Simulation summary

Compound & Symmetry & Case & Functional & Harmonic average of the effective mass of holes over crystal directions [mₑ] \\
\hline
C2H6Mg & P21/c & lattice parameters set to C2H6Zn values & AM05 & 1.850 \\